Computed values

r2SCAN run on mcbirneyite (copper(II) orthovanadate), (011) facet, terminated by Cu over O finished: surface formation energy = 0.68 J/m2
r2SCAN+rVV10 run on AlₓMn₁₋ₓSb (x = 0.733) (space group F4̄3m, No. 216), disordered solid solution finished: E_form = -0.12 eV/atom
r2SCAN with HSE06 band edges run on Pb4O(BO3)(PO4) (space group P21/c), P vacancy, in the growth that favours it most finished: defect formation energy at mid-gap = 3.60 eV
r2SCAN+U run on CaMn(CO3)2 (space group R-3), (01-12) surface, ending in half a plane of O over half a plane of C2O2, half a plane of O and CaMn finished: sphere-integrated magnetic moment of the topmost manganese atoms = 4.18 Bohr magnetons
r2SCAN with HSE06 band edges run on orthorhombic Ca₄(CN₂)N₂ (space group Pnma, No. 62), N vacancy, 4c site at fractional coordinates (0.5, 0.25, 0.62), growth optimized for forming this defect (remark: further charges may be stable) finished: defect formation energy at mid-gap = 0.80 eV
r2SCAN+rVV10 with HSE06 band edges run on tellurium-I, substitutional F, at the chemical potential limit most favorable to the defect finished: defect formation energy ΔH_D,q (q = +1, E_F = E_V) = 1.06 eV, defect formation energy ΔH_D,q (q = 0, E_F = E_V) = 1.19 eV, defect formation energy ΔH_D,q (q = -1, E_F = E_V) = 1.39 eV
r2SCAN run on tetragonal ordered BaZr₀.₁₂₅Ti₀.₈₇₅O₃(110) (space group I4mm, No. 107), terminated by a half layer of O over Ba₄Ti₄O₄, from the bulk band edges finished: E_vac − E_VBM = 5.24 eV
r2SCAN+rVV10 run on monoclinic C₄H₆O₇Sr(100) (space group P2₁, No. 4), terminated by O over a half layer of H and H, from the bulk band edges finished: CBM depth below vacuum = 1.75 eV
r2SCAN with HSE06 band edges run on HfSnO4 (space group Cmmm), Sn vacancy, in the growth that favours it most finished: defect formation energy at mid-gap = 6.31 eV
r2SCAN with HSE06 band edges run on monoclinic Rb₄ThMo₄O₁₆ (space group C2/c, No. 15), O self-interstitial (remark: further charges may be stable) finished: ZPL for capture of a valence-band hole (initial charge state -2) = 2.86 eV, lattice relaxation energy for hole capture by the -2 charge state = 1.34 eV, average phonon energy for hole capture in charge state -2 = 45 meV, lower-bound estimate of the Huang–Rhys parameter S for hole trapping in charge state -2 = 29.6, classical barrier ΔE_b for non-radiative hole capture in the -2 charge state = 0.43 eV, luminescence peak if a centre of charge -2 captures a hole radiatively = 1.52 eV
r2SCAN run on hcp Fe (space group P63/mmc), (0001) surface, ending in Fe over Fe finished: sphere-integrated magnetic moment of the topmost iron atoms = 2.99 Bohr magnetons
r2SCAN with HSE06 band edges run on monoclinic Cu₂CdSiSeS₃ (space group Cm, No. 8), In substituting for Cd, at the chemical potential limit most favorable to the defect finished: defect formation energy at mid-gap = 0.50 eV
r2SCAN run on tetragonal AgRuO₄(101) (space group I4₁/a, No. 88), terminated by O over O, Ru, O, O and Ag finished: change in distance of the outermost O atoms from the slab midplane on relaxation = 0.01 angstrom
HSE06 run on perovskite calcium hafnium sulfide, Cl substituting for S, 4c (0.47, 0.25, 0.62) finished: (+/0) charge transition level above the VBM = 2.34 eV, (+/0) charge transition level below the CBM = 0.00 eV
r2SCAN run on tetragonal niobium dioxide(103) (space group I4₁/amd, No. 141), terminated by NbO over O finished: mean tensile surface stress (τ_11 + τ_22)/2 = -0.9 N/m
r2SCAN run on orthorhombic Sr₃Rh₈B₆(111) (space group Fmmm, No. 69), terminated by B over Sr finished: WF = 3.24 eV
HSE06 run on Ta1.5Nb0.5O5 (space group C2/c), random alloy finished: calculated E_gap = 4.42 eV
HSE06 run on tetragonal BaLa₂ZnO₅ (space group I4/mcm, No. 140), Li substituting for Zn finished: (+/-) charge transition level above the VBM = 0.71 eV, (+/-) charge transition level below the CBM = 3.94 eV
r2SCAN with HSE06 band edges run on CdZn7Se8 (space group F-43m), Se on Zn's site, site 24g at 0.0 0.25 0.25 (remark: further charges may be stable) finished: number of unpaired electrons (q = +2) = 0.00, number of unpaired electrons (q = +1) = 1, number of unpaired electrons (q = 0) = 0.00, number of unpaired electrons (q = -2) = 0.00
r2SCAN run on stannite-type silver zinc tin sulfide(110), terminated by a half layer of Ag₂S₂ over ZnSnS₂ finished: change in distance of the outermost Ag atoms from the slab midplane on relaxation = -0.62 angstrom, change in distance of the outermost S atoms from the slab midplane on relaxation = 0.17 angstrom
r2SCAN run on beta-hafnium oxide phosphate, neutral Hf vacancy, Hf-rich limit finished: formation energy before geometry optimization = 20.30 eV, net moment change = 2 Bohr magnetons
r2SCAN run on hexagonal Hf₃Al₃C₅ (space group P6₃/mmc, No. 194) finished: V/N = 11.9 A^3/atom
r2SCAN run on magnesium metagermanate ilmenite(101̄1), terminated by O over Ge, from the bulk band edges finished: E_vac − E_VBM = 8.85 eV
r2SCAN with HSE06 band edges run on orthorhombic ordered Cd₀.₅Zn₀.₅S (space group Pna2₁, No. 33), S self-interstitial finished: number of unpaired electrons (q = +2) = 0.00, number of unpaired electrons (q = +1) = 1, number of unpaired electrons (q = 0) = 0.00, number of unpaired electrons (q = -2) = 0.00